{"formula": "low-cristobalite SiO2(101) with 4.9 single silanol groups per square nanometre", "case": "reaction O-HfCl3* + NH3 → O-HfCl2(NH2)* + HCl (co-reactant's ligand exchange; following O-H* + HfCl4 → O-HfCl3* + HCl; the grafted Hf is bonded to one O and one OH of the surface), lateral cell area of 1.63 nm²", "xc": "r²SCAN+rVV10", "remark": "the saddle may be that of another motion", "d(H–Cl) at the TS (bond formed) [Å]": 1.29, "d(Hf–N) at the TS (bond formed) [Å]": 2.05, "transition-state interatomic distance of the N–H bond broken in the reaction [Å]": 2.99, "transition-state interatomic distance of the Hf–Cl bond broken in the reaction [Å]": 4.37, "lower bound on ν‡ (imaginary mode, absolute value) [cm⁻¹]": 81}